Computed values

When the N_O defect in a-In-Ga-Zn-O with a cation ratio of In:Ga:Zn = 1:1:2 (O site, d(Ga–O) = 1.80, 1.88 Å and d(Zn–O) = 1.96 Å in the defect-free cell) is calculated with HSE06 (remark: a learned potential made the glass; not checked against measurements, and a related check on crystals missed; a single hole may be bound too weakly; one site in one model), the effective electron correlation energy (U) is 0.53 eV.
We ran HSE06 (relaxed in HSE06) on interstitial oxygen in amorphous indium zinc oxide (In:Zn = 1:1) (at a site where it rests at charge 0 as a peroxide ion, with O bonded to Zn at 2.04 Å, In at 2.21 Å, Zn at 2.27 Å, and O bonded to Zn at 2.07 Å, In at 2.17 Å, Zn at 2.28 Å) (remark: a learned potential made the glass; not checked against measurements, and a related check on crystals missed; one site in one model) and found that its effective electron correlation energy (U) is -0.40 eV.